With r2SCAN molecular dynamics, we obtain for the recoil ejection of Cl from the surface of reconstructed, initially unterminated m-HfO2(001) with 2 Cl substituting for each O (2.8 per nm²) (kick along the outward normal to the Cl atom, which has 3 Cl-Hf bonds to the surface and lies 2.26 Å below the highest atom, 1.06 nm² cell at 0 K) (remark: not checked against measurements) an est. post-escape outward K.E. of Cl (recoil energy 7.568 eV) of 0.34 eV and an est. post-escape outward K.E. of Cl (recoil energy 8.378 eV) of 1.30 eV. With r2SCAN molecular dynamics, we obtain for the recoil ejection of Cl from the surface of chlorine-modified monolayer MoS2 with 2.9 Cl per nm² (kick along the outward normal to the Cl atom, which has 2 Cl-Mo bonds to the surface and lies 4.29 Å below the highest atom, 1.40 nm² cell at 0 K) (remark: not checked against measurements) an est. post-escape outward K.E. of Cl (recoil energy 4.789 eV) of 0.16 eV and an est. post-escape outward K.E. of Cl (recoil energy 5.186 eV) of 0.70 eV.